DFT results

formula & symmetry & case & method & remark & result \\
\hline
HfSn2S2Se4 & Cm, #8 & - & PBE+D3(BJ) & - & average electron effective mass 1.14 m₀ \\
BeFeCo2 intermetallic & Fm-3m, #225 & - & r2SCAN meta-GGA & doubtful: it includes the strain energy of another functional's geometry & enthalpy of mixing ΔH_mix from the Pm-3m end members BeCo and FeCo 46.86 meV/atom \\
Sn5SSe4 & R-3m & (11-20) surface, 8.4 Å film & DFT-LDA & doubtful: it includes the strain energy of another functional's geometry & surface energy per unit area 0.45 J m⁻² \\
ScBSe3 & I-4m2 & - & DFT-LDA & - & atomic volume 19.4 A^3/atom \\
germanium disulphide (GeS2) & - & neutral germanium-on-sulfur antisite (GeS) in a sheet, cell size N_atoms = 36 & PBE+D3(BJ) & - & calculated largest gap near E_F 1.256 eV; calculated highest occupied to lowest unoccupied eigenvalue gap 1.256 eV \\
strontium zirconium lead oxide (Sr2ZrPbO6) & Fm-3m, #225 & - & TASK & - & calculated band gap E_g 3.61 eV \\
(001) Pb3Se2Te surface & Immm, #71 & 19.8 Å thick & r2SCAN meta-GGA & - & surface energy per unit area 0.41 J m⁻² \\
CoCu2 intermetallic & Fm-3m, #225 & (111) surface plane, 6.4 Å thick & DFT (PBEsol) & doubtful: it includes the strain energy of another functional's geometry & surface energy per unit area 1.09 J m⁻² \\